{"formula": "H-covered GaN(0001) with a 2×2 N-adatom reconstruction", "case": "neutral Zn atom on Ga's site, 1.05 nm² supercell", "xc": "r2SCAN+rVV10", "remark": "includes a rearrangement of the surface; the polar slab has an unscreened field", "mean length of the Zn atom's bonds to the host (in the top atomic layer (a site that bears an adatom)) [Å]": 1.96}